DFT results

Crystal; Case; Functional; Remark; Result
Al(CH3CH(CH2)CH3)2(iPr-amd) adsorbed on Al/Co-terminated CoAl(110); iPr-amd: N,N'-diisopropylacetamidinate; detailed balance with unit sticking on optB88-vdW//rev-vdW-DF2; the same calculation in rev-vdW-DF2 missed its lab check on binding energies; "log10(k_des/s⁻¹) at 200 °C 6.5; log10(k_des/s⁻¹) at 300 °C 9.2; log10(k_des/s⁻¹) at 400 °C 11.1"
gas-phase dissociative ionization e⁻ + BMe2(OH) → BMe2 + OH⁺ + 2 e⁻; -; PBE0-D3(BJ)//ωB97X-D3(BJ); not checked against measurements; thermochemical threshold at 0 K 19.15 eV